gas-phase reaction Ru(C2H5)Cp(CO) + Si(OOH)(OSiH3)3 → RuH(OOSi(OSiH3)3)(C2H5)Cp(CO), second reactant: a molecular model of a hydroperoxide; surface modeled: silica by ωB97X-D3(BJ) (remark: a species has a lower, rearranged form) => Hirshfeld charge on the Ru in the product 0.43 e
gas-phase insertion Ru(CH3)Cp(CO)2 + SiH2 → Ru(SiH2CH3)Cp(CO)2 by ωB97X-D3(BJ) => Hirshfeld charge on the Ru in the product 0.25 e, Hirshfeld charge on the Si in the product 0.15 e
gas-phase reaction Ru(tmm)(CO)2 + Si(OOH)(OSiH3)3 → RuH(OOSi(OSiH3)3)(tmm)(CO)2, second reactant: a molecular model of a hydroperoxide; surface modeled: silica; tmm: trimethylenemethane by ωB97X-D3(BJ) (remark: a species has a lower, rearranged form) => Hirshfeld charge on the Ru in the product 0.41 e
gas-phase reaction Ru(tmm)(CO)2 + Si(OH)(CH3)(OSiH3)2 → RuH(OSi(CH3)(OSiH3)2)(tmm)(CO)2, second reactant: a molecular model of a silanol beside a methyl; surface modeled: a low-k organosilicate; tmm: trimethylenemethane by ωB97X-D3(BJ) (remark: a species has a lower, rearranged form; a species is a high-lying triplet, not what would really form) => Hirshfeld charge on the Ru in the product 0.39 e
gas-phase reaction Ru(chd)(CO)2 + C6H5OH → RuH(OC6H5)(chd)(CO)2, second reactant: a molecular model of a phenolic hydroxyl; surface modeled: an oxidised carbon mask, or a resist; chd: 1,3-cyclohexadiene by ωB97X-D3(BJ) => Hirshfeld charge on the Ru in the product 0.34 e
oxidative addition Ru(tmm)(CO)2(g) + SiH4(g) → RuH(SiH3)(tmm)(CO)2(g), tmm: trimethylenemethane by ωB97X-D3(BJ) (remark: a species has a lower, rearranged form; the bond is only partly broken in the product) => Hirshfeld charge on the Ru in the product 0.28 e
RuO4 + H2O → RuO3(OH)2 (addition, gas phase) by ωB97X-D3(BJ) (remark: a species has a lower, rearranged form) => Hirshfeld charge on the Ru in the product 1.05 e
gas-phase reaction Ru(chd)(CO)2 + Si(NH2)(OSiH3)3 → RuH(NHSi(OSiH3)3)(chd)(CO)2, second reactant: a molecular model of an amino group on oxide; surface modeled: silicon oxynitride; chd: 1,3-cyclohexadiene by ωB97X-D3(BJ) (remark: a species has a lower, rearranged form; the path may end in a higher isomer of the product) => Hirshfeld charge on the Ru in the product 0.37 e
the gas-phase oxidative addition Ru(acac)2(CO) + HCl → RuH(acac)2Cl(CO), acac: acetylacetonate by ωB97X-D3(BJ) (remark: a species has a lower, rearranged form) => Hirshfeld charge on the Ru in the product 0.51 e
gas-phase reaction Ru(chd)(CO)2 + SiH3OH → RuH(OSiH3)(chd)(CO)2, second reactant: a molecular model of a lone silanol, in its smallest model; surface modeled: silica; chd: 1,3-cyclohexadiene by ωB97X-D3(BJ) (remark: the path may end in a higher isomer of the product) => Hirshfeld charge on the Ru in the product 0.37 e
the gas-phase reaction Ru(C6H6) + Si(OH)3(Si(OH)3) → Ru(Si(OH)3)2(C6H6), second reactant: a molecular model of an oxygen vacancy, which is an Si-Si bond; surface modeled: silica by ωB97X-D3(BJ) (remark: the new group bends back onto the metal, which a surface may not allow) => Hirshfeld charge on the Ru in the product 0.17 e
gas-phase oxidative addition Ru(Me-amd)2(CO) + SiH4 → RuH(Me-amd)2(SiH3)(CO), Me-amd: N,N'-dimethylacetamidinate by ωB97X-D3(BJ) (remark: a species has a lower, rearranged form; the bond is only partly broken in the product) => Hirshfeld charge on the Ru in the product 0.39 e